DFT results

Calculations on tricarbonyl(trimethylenemethane)ruthenium adsorbed on a full inhibitor layer of diethyl disulfide (bound by Et2S2 → 2 C2H5S*; 2.5 per nm²) on clean ruthenium (0001) surface (A = 1.57 nm², P = 10 Pa) with transition-state theory on r²SCAN+rVV10 (remark: not checked against measurements; with estimated vibrations) yield a common logarithm of the fraction of sites occupied by the intact molecule at equilibrium at 250 °C, disregarding reactions of -10.5.

Calculations on dicobalt hexacarbonyl tert-butylacetylene adsorbed on a full inhibitor layer of (dimethylamino)trimethylsilane (bound by SiMe3(NMe2) + H* → SiC3H9* + C2H7N; 2.8 per nm²) on amorphous SiO2 with 4.1 OH per nm² (1.45 nm² cell, gas at 10 Pa) with transition-state theory on r²SCAN+rVV10 (remark: not checked against measurements; one patch of a glass that a learned potential made; the slab has a lower form; with estimated vibrations) yield a common logarithm of the fraction of sites occupied by the intact molecule at equilibrium at 250 °C, disregarding reactions of -9.8.

Calculations on MoCl5 adsorbed on a full inhibitor layer of aniline (bound by aniline → C6H6N* + ½ H2; 3.5 per nm²), less one molecule per cell, on (2×1)-O/W(110) with 1/2 ML of O at 3-fold sites (A = 1.70 nm², P = 10 Pa) with transition-state theory on rev-vdW-DF2//r²SCAN+rVV10 (remark: not checked against measurements; with estimated vibrations) yield a common logarithm of the fraction of sites occupied by the intact molecule at equilibrium at 400 °C, disregarding reactions of -0.4.

With transition-state theory on r²SCAN+rVV10, we obtain for bis(ethylcyclopentadienyl)ruthenium adsorbed on a full inhibitor layer of 3-hexyne (bound by hexyne + H* → C6H11*; 3.1 per nm²), less one molecule per cell, on TiN(111) covered by a complete O layer continuing the N sublattice, with H on one third of the O atoms (A = 1.62 nm², P = 10 Pa) (remark: not checked against measurements; with estimated vibrations) a common logarithm of the fraction of sites occupied by the intact molecule at equilibrium at 250 °C, disregarding reactions of -9.4.

Calculations on hydridodimethylaluminium adsorbed on a full inhibitor layer of aniline (bound by aniline → C6H6N* + ½ H2; 5.4 per nm²), less one molecule per cell, on clean copper (111) surface (A = 1.48 nm², P = 10 Pa) with transition-state theory on optB88-vdW//r²SCAN+rVV10 (remark: not checked against measurements; with estimated vibrations) yield a common logarithm of the fraction of sites occupied by the intact molecule at equilibrium at 250 °C, disregarding reactions of -6.1.

With transition-state theory on ωB97M-V//r²SCAN+rVV10, we obtain for methoxo(methyl)bis(methylcyclopentadienyl)hafnium adsorbed on a-Al<sub>2</sub>O<sub>3</sub> with 7.2 F/nm² (A = 2.22 nm², P = 10 Pa) (remark: not checked against measurements; one patch of a glass that a learned potential made; the slab has a lower form) a common logarithm of the fraction of sites occupied by the intact molecule at equilibrium at 250 °C, disregarding reactions of 0.0.

Calculations on tricarbonyl(trimethylenemethane)ruthenium adsorbed on a-HfO<sub>2</sub> with 6.7 F/nm² (A = 1.19 nm², P = 10 Pa) with transition-state theory on optB88-vdW//r²SCAN+rVV10 (remark: not checked against measurements; one patch of a glass that a learned potential made; the slab has a lower form) yield a common logarithm of the fraction of sites occupied by the intact molecule at equilibrium at 250 °C, disregarding reactions of -4.2.